Simulation summary

formula	space group	system	theory	remark	result
Cr3Si-type Mo3Pt	-	-	PBEsol+SOC	-	unscreened plasma energy ħω_pl 4.6 eV; v_F,rms 0.35 ×10⁶ m/s; D(E_F) including both spins 1.01 per eV per atom; electron-phonon coupling strength 1.04; transport EPC parameter 1.25; λ_tr-weighted median phonon energy 12 meV
ordered In0.2Al0.8Sb	Imm2	-	r2SCAN+rVV10 and r2SCAN	-	wavenumber of the most intense Raman band 113 cm^-1; percentage of the total Raman spectral area in the strongest line 14; scattering efficiency of the strongest Raman line 650 ×10⁻⁹ per cm per sr; total Raman scattering efficiency 4700 ×10⁻⁹ per cm per sr; average ion-clamped dielectric constant 10.83
rhombohedral tricalcium silicate	-	calculated at 300 K	DFT (r2SCAN)	-	third-order anharmonic force in classically sampled thermal configurations as a percent of the harmonic force 15; four-phonon percentage of the total scattering rate of heat-carrying phonons 9; percentage of lattice thermal conductivity from wave-like tunnelling 21
sodalite-type tetracalcium trialuminate	-	-	DFT (r2SCAN)	-	one-dimensional √⟨u²⟩ for O at 0 K 6.0 pm; one-dimensional √⟨u²⟩ for O at 300 K 9.9 pm; one-dimensional √⟨u²⟩ for Al at 0 K 4.5 pm; one-dimensional √⟨u²⟩ for Al at 300 K 7.7 pm; one-dimensional √⟨u²⟩ for Ca at 0 K 4.9 pm; one-dimensional √⟨u²⟩ for Ca at 300 K 9.0 pm
Bi2Pd4Sb2Zr3	I-42m	valence-band holes	r2SCAN+SOC	The undoped crystal's own electrons and holes change the coefficient by 10 μV/K or more up to 10¹⁸ per cm³ at 600 K and up to 10¹⁹ at 900 K, and the second set's often at heavier doping and lower temperature too. Those values, of which some even have their sign reversed, hang on the gap, and on giving electrons and holes the same relaxation time. HSE06 gives these bands a gap of 0.58 eV	S (300 K, doping 1e+18 cm⁻³) 534 μV/K; S (300 K, doping 1e+19 cm⁻³) 336 μV/K; S (300 K, doping 1e+20 cm⁻³) 142 μV/K; S (300 K, doping 1e+21 cm⁻³) 48 μV/K
MgCdS2	Cm	holes	HSE06+SOC	-	(PF/τ)_max (300 K) 15 ×10¹⁰ W/(m K² s); (PF/τ)_max (600 K) 38 ×10¹⁰ W/(m K² s); (PF/τ)_max (900 K) 59 ×10¹⁰ W/(m K² s)
O19Sr7W4	C2/m	-	DFT (r2SCAN)	-	calculated min. direct gap (incl. SOC) 3.18 eV
MgGaAlSe4	I-4	-	r2SCAN and r2SCAN+rVV10	signs depend on the cell's orientation	Pockels tensor component r63 -2.20 pm/V; Pockels tensor component r41 -2.15 pm/V; Pockels tensor component r13 0.70 pm/V; Pockels tensor component r51 0.53 pm/V